Computed values

We ran DFT-PBEsol on silica (P2₁/c) (-2.25% (100) biaxial strain, out-of-plane dimension fixed) and found that its average nearest-neighbor distance is 1.614 Å, its min. Si–1NN distance is 1.602 Å and its largest Si–ligand distance in the first coordination shell is 1.628 Å.

We ran HSE06+D3 on C6H12S2 (P-1) (at 1 GPa) and found that its lattice parameter a is 4.410 Å, its length of lattice vector b is 9.091 Å, its c is 10.11 Å, its mass density is 1.324 g cm⁻³, its average nearest-neighbor distance is 1.169 Å and its min. S–1NN distance is 1.634 Å.